Computed values

TaReS<sub>2</sub>Se<sub>2</sub> in No. 187 | rev-vdW-DF2 | magnetic moment 0.06 μ_B/atom